First-principles data

A pair made of interstitial Li and a Li-on-Ga substitution in β-gallia (net charge -1, at the Ga lattice position having 6 O atoms 1.94 to 2.08 Å away) was studied in DFT-r2SCAN (remark: such values missed their lab check, which had only other elements), where its initial-state Ga 2p binding-energy shift from the perfect crystal (mean over 2 atoms 3.0 Å from the defect's centre, the 3rd highest in value of 3 sorts there) equals -0.57 eV, its initial-state Ga 2p binding-energy shift from the perfect crystal (mean over 2 atoms 3.0 Å from the defect's centre, the 2nd highest in value of 3 sorts there) equals -0.46 eV, its initial-state Ga 2p binding-energy shift from the perfect crystal (one atom 3.0 Å from the defect's centre, the highest in value of 3 sorts there) equals -0.09 eV, its initial-state Ga 2p binding-energy shift from the perfect crystal (one atom 3.1 Å from the defect's centre) equals -0.49 eV and its initial-state Ga 2p binding-energy shift from the perfect crystal (mean over 2 atoms 3.7 Å from the defect's centre) equals -0.62 eV.
Within DFT-r2SCAN, a pair made of an O-on-As substitution and a Mg-on-Ga substitution in zinc-blende gallium(III) arsenide (defect charge of 0) (remark: such values missed their lab check, which had only other elements; one k-point can split like atoms by about 0.3 eV) is found to have an initial-state Ga 2p binding-energy shift from the perfect crystal (mean over 2 atoms 2.5 Å from the defect's centre) of 0.40 eV, an initial-state Ga 2p binding-energy shift from the perfect crystal (one atom 3.6 Å from the defect's centre) of 0.76 eV and an initial-state Ga 2p binding-energy shift from the perfect crystal (mean over 2 atoms 4.1 Å from the defect's centre) of -0.20 eV.
A pair made of a Zn-on-Ga substitution and a Ge-on-Ga substitution in wurtzite gallium(III) nitride (defect charge of 0) was studied in DFT-r2SCAN (remark: such values missed their lab check, which had only other elements), where its initial-state Ga 2p binding-energy shift from the perfect crystal (one atom 2.7 Å from the defect's centre) equals 0.00 eV, its initial-state Ga 2p binding-energy shift from the perfect crystal (mean over 2 atoms 2.8 Å from the defect's centre) equals 0.01 eV, its initial-state Ga 2p binding-energy shift from the perfect crystal (one atom 3.5 Å from the defect's centre) equals -0.18 eV, its initial-state Ga 2p binding-energy shift from the perfect crystal (mean over 2 atoms 4.2 Å from the defect's centre) equals -0.20 eV and its initial-state Ga 2p binding-energy shift from the perfect crystal (one atom 4.8 Å from the defect's centre) equals -0.21 eV.
A pair made of a Si-on-Ga substitution and an O-on-P substitution in zinc-blende gallium(III) phosphide (#216) (defect charge of 0) was studied in DFT-r2SCAN (remark: such values missed their lab check, which had only other elements; one k-point can split like atoms by about 0.3 eV), where its initial-state Ga 2p binding-energy shift from the perfect crystal (one atom 2.4 Å from the defect's centre) equals 0.48 eV, its initial-state Ga 2p binding-energy shift from the perfect crystal (mean over 2 atoms 2.8 Å from the defect's centre) equals 0.27 eV, its initial-state P 2p binding-energy shift from the perfect crystal (mean over 2 atoms 3.0 Å from the defect's centre, the lower in value of 2 sorts there) equals 0.23 eV, its initial-state P 2p binding-energy shift from the perfect crystal (one atom 3.0 Å from the defect's centre, the higher in value of 2 sorts there) equals 0.40 eV, its initial-state P 2p binding-energy shift from the perfect crystal (mean over 4 atoms 3.7 Å from the defect's centre) equals 0.00 eV and its initial-state Ga 2p binding-energy shift from the perfect crystal (mean over 2 atoms 3.9 Å from the defect's centre) equals 0.04 eV.